Computed values

NH2/NH-terminated a-Si3N4 (4.3 NH2 nm⁻², 4.3 NH nm⁻²), etch step (*N)3Si(NH2) + HF(g) + NH3(g) → (*N)2SiF(NH2) + *NH + NH3(g) (HF breaking the Si-N back bond, with NH3 as the proton's relay), initial coordination shell of the reacting Si: 4 N at 1.73, 1.73, 1.79 and 1.79 Å, scissile bond 1.79 Å, supercell area 1.16 nm² by r2SCAN+rVV10 (remark: not checked against measurements; one patch of a glass that a learned potential made; one site of one small amorphous model; the surface is metastable, as it has a lower form) -> coadsorption energy E_coads of both reactant molecules (negative = bound) -1.51 eV
Ge(100)-(2×1), with one SH and one H on each dimer, and every SH on the same side of the row, etch step (*Ge)2(*GeH)Ge(SH) + HF(g) + HF(g) → (*Ge)2GeF(SH) + *GeH2 + HF(g) (HF breaking the Ge-Ge dimer bond, with a second HF as the proton's relay), at a site where one Ge atom starts bonded to S at 2.26, Ge at 2.45, Ge at 2.46, Ge at 2.50 Å, 1.28 nm² cell by HSE06-D3(BJ)//r2SCAN+rVV10 (remark: not checked against measurements) -> coadsorption energy of the two molecules before reaction (negative = bound) -0.86 eV, reaction energy from the separated reactants to the separated products -0.20 eV, reaction energy to the adsorbed products, referenced to the separated reactants, excluding desorption -0.65 eV, desorption energy of the product molecule 0.45 eV
α-Al2O3(0001) hydroxylated to a bridging OH coverage of 15.3 nm⁻², etch step *Al + *OH + HF(g) + H2O(g) → *Al-F + H2O(g) + H2O(g) (HF turning OH into H2O, with H2O as the proton's relay), cell area 1.37 nm² by ωB97M-V//r2SCAN+rVV10 (remark: not checked against measurements) -> coadsorption energy of the two molecules before reaction (negative = bound) -1.22 eV, reaction energy from the separated reactants to the separated products, at the best site found -0.69 eV
α-cristobalite SiO2(101) with a surface NH2 density of 4.9 nm⁻², etch step (*O)3Si(NH2) + HF(g) + H2O(g) → (*O)3SiF + H2O(g) + NH3(g) (HF replacing NH2, with H2O as the proton's relay), in-plane cell area of 1.63 nm² by r2SCAN+rVV10 (remark: not checked against measurements; the surface is metastable, as it has a lower form) -> coadsorption energy E_coads of both reactant molecules (negative = bound) -1.37 eV, reaction energy from separated reactants to separated products -0.72 eV, reaction energy from separated reactants to separated products at the most favorable site found -0.85 eV, E(adsorbed products) − E(separated reactants) -1.62 eV, product desorption energy (total for both gas molecules) 0.90 eV